Compound	Theory	Remark	Result
BaO(100)/t-HfO<sub>2</sub>(100) heterojunction, fit 2	r²SCAN+rVV10 with HSE06 band edges	-	valence offset (film less substrate) 0.767 eV; conduction offset (film less substrate) -2.31 eV
I4mm Pb2ZrTiO6(110) [perovskite (100)] on Fdd2 Sr3As4(110)	r²SCAN+rVV10 with HSE06 band edges	-	valence offset (film less substrate) -2.25 eV
PbSb<sub>2</sub>O<sub>6</sub>(11-20)/hexagonal MoTe<sub>2</sub>(0001) heterojunction	r²SCAN+rVV10 with HSE06 band edges	-	valence offset (film less substrate) -1.91 eV; conduction offset (film less substrate) 0.101 eV
MgF<sub>2</sub>(100)/RbErS<sub>2</sub>(10-14) heterojunction	r²SCAN+rVV10 with HSE06 band edges	4f levels left out	valence offset (film less substrate) -4.86 eV; conduction offset (film less substrate) 1.61 eV
B<sub>6</sub>P(01-12)/Ba<sub>2</sub>TiO<sub>4</sub>(010) heterojunction	r²SCAN+rVV10 with HSE06 band edges	-	valence offset (film less substrate) 0.805 eV; conduction offset (film less substrate) -1.76 eV
AlAs(100)/SrS<sub>2</sub>(112) heterojunction	r²SCAN+rVV10 with HSE06 band edges	-	valence offset (film less substrate) 0.376 eV; conduction offset (film less substrate) -0.0198 eV
TiO<sub>2</sub>(100) [P4<sub>2</sub>/mnm]/MoSe<sub>2</sub>(0001) heterojunction, fit 2	r²SCAN+rVV10 with HSE06 band edges	-	valence offset (film less substrate) -2.67 eV; conduction offset (film less substrate) -0.701 eV
ScTaO<sub>4</sub>(010)/CuInSe<sub>2</sub>(101) heterojunction	r²SCAN+rVV10 with HSE06 band edges	-	valence offset (film less substrate) -2.74 eV; conduction offset (film less substrate) 2.31 eV
PrOCl(001)/AgScSe<sub>2</sub>(0001) heterojunction, fit 2	r²SCAN+rVV10 with HSE06 band edges	4f levels left out	valence offset (film less substrate) -4.38 eV; conduction offset (film less substrate) 0.157 eV
F-43m SiC(110) on P42/mnm SnO2(110)	r²SCAN+rVV10 with HSE06 band edges	-	valence offset (film less substrate) 1.33 eV; conduction offset (film less substrate) 0.705 eV
P63/mmc BN(0001) on F-43m GaSb(111)A, fit 2	r²SCAN+rVV10 with HSE06 band edges	-	valence offset (film less substrate) -2.87 eV; conduction offset (film less substrate) 2.04 eV
P63mc ZnS(10-10) [4H polytype] on Fdd2 Au2O3(100)	r²SCAN+rVV10 with HSE06 band edges	-	valence offset (film less substrate) 0.177 eV; conduction offset (film less substrate) 1.12 eV